Calculated properties

antiparallel bilayer of PtS2 with its upper layer shifted 1/6 of the cell's long diagonal from AbC CbA stacking, at -4% biaxial strain, sites lettered from the bottom, anions in capitals, AbC AcB is at 1/3
functional: r²SCAN+rVV10
remark: not checked against measurements
total energy minus that of the AbC AcB-stacked structure: 48.18 meV per unit cell
interlayer spacing d (between the facing atomic planes): 3.467 Å
electrostatic potential difference (vacuum above minus vacuum below): 11.6 mV

an antiparallel bilayer of HfS2 on ZrS2 in AbC CbA stacking, sites lettered from the bottom, anions in capitals, strained to a common lattice
functional: r²SCAN+rVV10
remark: not checked against measurements
total energy minus that of the AbC AcB-stacked structure: 62.67 meV per unit cell
interlayer spacing d (between the facing atomic planes): 3.575 Å
electrostatic potential difference (vacuum above minus vacuum below): 29.2 mV

anti-aligned van der Waals bilayer of SnS2 with an AbC bottom layer and a CbA top layer, in-plane lattice strained -4% along both axes, site letters run upward, cations lowercase and anions uppercase
functional: rev-vdW-DF2
remark: not checked against measurements; sensitive to the choice of valence shells
total energy minus that of the AbC AcB-stacked structure: 67.39 meV per unit cell
interlayer spacing d (between the facing atomic planes): 3.652 Å

antiparallel bilayer of HfSe2 on ZrSe2 midway between AbC AcB and AbC BaC stacking, stacking listed bottom to top, anions in uppercase, layers strained to a common in-plane lattice constant
functional: rev-vdW-DF2
remark: not checked against measurements; sensitive to the choice of valence shells
total energy minus that of the AbC AcB-stacked structure: 14.52 meV per unit cell
interlayer spacing d (between the facing atomic planes): 3.175 Å

antiparallel bilayer of PtSe2 on ZrS2 with its upper layer shifted 5/12 of the cell's long diagonal from AbC CbA stacking, sites lettered from the bottom, anions in capitals, strained to a common lattice, AbC AcB is at 1/3
functional: r²SCAN+rVV10
remark: not checked against measurements
total energy minus that of the AbC AcB-stacked structure: 10.29 meV per unit cell
interlayer spacing d (between the facing atomic planes): 3.133 Å
electrostatic potential difference (vacuum above minus vacuum below): 26.2 mV

an antiparallel bilayer of SnS2 on HfS2 midway between AbC AcB and AbC BaC stacking, sites lettered from the bottom, anions in capitals, strained to a common lattice
functional: HSE06-D3(BJ) on r²SCAN+rVV10 geometries
remark: not checked against measurements; sensitive to the layer spacing, which this method didn't relax
total energy minus that of the AbC AcB-stacked structure: 26.99 meV per unit cell

anti-aligned van der Waals bilayer of HfSe2 with an AbC bottom layer and a CbA top layer, in-plane lattice strained -4% along both axes, site letters run upward, cations lowercase and anions uppercase
functional: HSE06-D3(BJ) on r²SCAN+rVV10 geometries
remark: not checked against measurements; sensitive to the layer spacing, which this method didn't relax
total energy minus that of the AbC AcB-stacked structure: 114.99 meV per unit cell

antiparallel HfS2 homobilayer with an interlayer registry midway between AbC AcB and AbC BaC, in-plane lattice strained -4% along both axes, site letters run upward, cations lowercase and anions uppercase
functional: DFT-LDA
remark: not checked against measurements
total energy minus that of the AbC AcB-stacked structure: 10.08 meV per unit cell
interlayer spacing d (between the facing atomic planes): 2.927 Å

antiparallel bilayer of SnSe2 on ZrSe2 midway between AbC AcB and AbC BaC stacking, stacking listed bottom to top, anions in uppercase, layers strained to a common in-plane lattice constant
functional: rev-vdW-DF2
remark: not checked against measurements; sensitive to the choice of valence shells
total energy minus that of the AbC AcB-stacked structure: 22.42 meV per unit cell
interlayer spacing d (between the facing atomic planes): 3.131 Å

antiparallel bilayer of ZrSe2 with its upper layer shifted 5/12 of the cell's long diagonal from AbC CbA stacking, at +4% biaxial strain, sites lettered from the bottom, anions in capitals, AbC AcB is at 1/3
functional: r²SCAN+rVV10
remark: not checked against measurements
total energy minus that of the AbC AcB-stacked structure: 8.08 meV per unit cell
interlayer spacing d (between the facing atomic planes): 3.222 Å
electrostatic potential difference (vacuum above minus vacuum below): 21.4 mV

antiparallel SnSe2 homobilayer with an interlayer registry midway between AbC AcB and AbC BaC, in-plane lattice strained -2% along both axes, site letters run upward, cations lowercase and anions uppercase
functional: HSE06-D3(BJ) on r²SCAN+rVV10 geometries
remark: not checked against measurements; sensitive to the layer spacing, which this method didn't relax
total energy minus that of the AbC AcB-stacked structure: 27.50 meV per unit cell

an antiparallel bilayer of PtSe2 in AbC CbA stacking, sites lettered from the bottom, anions in capitals
functional: HSE06-D3(BJ) on r²SCAN+rVV10 geometries
remark: not checked against measurements; sensitive to the layer spacing, which this method didn't relax
total energy minus that of the AbC AcB-stacked structure: 212.28 meV per unit cell

bilayer van der Waals heterostructure of SnSe2 on HfSe2 in the antiparallel AbC BaC configuration, stacking listed bottom to top, anions in uppercase, layers strained to a common in-plane lattice constant
functional: r²SCAN+rVV10
remark: not checked against measurements
total energy minus that of the AbC AcB-stacked structure: 9.29 meV per unit cell
interlayer spacing d (between the facing atomic planes): 3.219 Å
electrostatic potential difference (vacuum above minus vacuum below): -55.1 mV
in-plane rigid-layer mode frequency: 11.5 cm-1
interlayer breathing mode frequency in the rigid-layer approximation: 26.2 cm-1
sheet density of electrons donated by the lower layer to the upper layer: 1.85 ×10¹² cm⁻²

antiparallel bilayer of PtSe2 on SnS2 in AbC CbA stacking, stacking listed bottom to top, anions in uppercase, layers strained to a common in-plane lattice constant
functional: rev-vdW-DF2
remark: not checked against measurements; sensitive to the choice of valence shells
total energy minus that of the AbC AcB-stacked structure: 88.35 meV per unit cell
interlayer spacing d (between the facing atomic planes): 3.657 Å